Calculated properties

Compound	Case	Functional	Remark	Result
S-doped Σ19 (116)[1-10] symmetric tilt grain boundary of bcc Mo	solute in interstitial positions, 1.63 per nm² of boundary area	r²SCAN + Landauer transport	this method missed its lab check on pure metals' clean boundaries; may not be converged	specific resistance added to the clean boundary's 0.070 fΩ m²; specific resistance 0.921 fΩ m²; mean electron reflection probability 53.2 %; Landauer conductance per area 0.5776 ×10¹⁵ S/m²
Zn-doped Σ5 (310)[001] symmetric tilt grain boundary in fcc Cu	substitutional at Cu site, 1.24 solute atoms/nm²	r²SCAN + Landauer transport	this method missed its lab check on pure metals' clean boundaries; may not be converged	specific resistance added to the clean boundary's -0.017 fΩ m²; specific resistance 0.136 fΩ m²; mean electron reflection probability 13.5 %; Landauer conductance per area 0.9907 ×10¹⁵ S/m²
interstitial C at the (8 -9 1 12)/(3 2 -5 -18) asymmetric grain boundary (64°) of hcp Ru	site ranked 55 of 106 by stability with a machine-learned interatomic potential (1 = most stable), 0.8 solute atoms/nm²	LAK + Landauer transport	the same calculation in r2SCAN missed its lab check on pure metals' clean boundaries	specific resistance added to the clean boundary's 0.021 fΩ m²; specific resistance 0.720 fΩ m²; mean electron reflection probability (incident from the (8 -9 1 12) grain) 54.6 %; mean electron reflection probability (incident from the (3 2 -5 -18) grain) 56.4 %; Landauer conductance per area 0.7710 ×10¹⁵ S/m²